Computed values

r2SCAN, of the electrons alone, at long wavelengths gives Cu2BeCl4 (I-42m) a refractive index of 1.865 and a birefringence of 0.015. r2SCAN, of the electrons alone, at long wavelengths predicts that Rb4WO5 (C2) has a refractive index of 1.693 and a birefringence of 0.110. r2SCAN, of the electrons alone, at long wavelengths gives Rb2HfGe3O9 (P63/m) a refractive index of 1.722 and a birefringence of 0.055. r2SCAN, of the electrons alone, at long wavelengths predicts that NaLiS (P4/nmm) has a refractive index of 1.899 and a birefringence of 0.014.